Simulation summary

monoclinic PbSnAg2Br6 (Cm) / r2SCAN / lowest optical phonon at the zone centre (negative if imaginary) 15.81 cm⁻¹ / mean electronic relative permittivity 4.017 / long-wavelength refractive index (mean over directions) 2.004
tetragonal PbPt4Ti4Si3 (I-42m) / PET-OMAD-S (machine-learned potential) / lowest optical phonon at the zone centre (negative if imaginary) 96.39 cm⁻¹ / mean lattice thermal conductivity at 300 K 14.94 W/(m K) / lattice thermal conductivity across the c axis at 300 K 15.79 W/(m K) / lattice thermal conductivity along the c axis at 300 K 13.23 W/(m K) / mean lattice thermal conductivity at 300 K with a single isotope of each element 15.19 W/(m K)
DyMn2Si2 (I4/mmm) / MACE-MPA-0 (machine-learned potential) / lowest optical phonon at the zone centre (negative if imaginary) 121.1 cm⁻¹
hexagonal CuRbS (P63/mmc) / vdW-DF-cx / lowest optical phonon at the zone centre (negative if imaginary) 67.72 cm⁻¹
orthorhombic Pb3SrSe4 (Cmmm) / HSE06 / lowest optical phonon at the zone centre (negative if imaginary) 21.60 cm⁻¹
rhombohedral V3C2 (R-3c) / MACE-MPA-0 (machine-learned potential) / lowest optical phonon at the zone centre (negative if imaginary) 172.9 cm⁻¹
monoclinic PNO (Cc) / r2SCAN / lowest optical phonon at the zone centre (negative if imaginary) 224.0 cm⁻¹ / mean lattice thermal conductivity at 300 K 53.98 W/(m K) / mean lattice thermal conductivity at 300 K with a single isotope of each element 54.04 W/(m K)
tetragonal TiTaGe (I4/mmm) / SevenNet-l3i5 (machine-learned potential) / lowest optical phonon at the zone centre (negative if imaginary) 87.67 cm⁻¹